{"compound": "YRhGa", "space_group": "Pnma", "method": "anisotropic Eliashberg theory in r2SCAN", "superconducting temperature by anisotropic Eliashberg theory in r2SCAN, with any correction for spin-orbit coupling [K]": 1.7}
{"compound": "Pd₃CdH", "space_group": "Pm3̄m", "method": "anisotropic Eliashberg theory in r2SCAN", "superconducting temperature by anisotropic Eliashberg theory in r2SCAN, with any correction for spin-orbit coupling [K]": 9.8}
{"compound": "Sc₃MgO", "space_group": "Pm3̄m", "method": "anisotropic Eliashberg theory in r2SCAN", "superconducting temperature by anisotropic Eliashberg theory in r2SCAN, with any correction for spin-orbit coupling [K]": 0.0}
{"compound": "Ca3Pd4Ge4", "space_group": "Immm", "method": "anisotropic Eliashberg theory in r2SCAN", "superconducting temperature by anisotropic Eliashberg theory in r2SCAN, with any correction for spin-orbit coupling [K]": 0.6}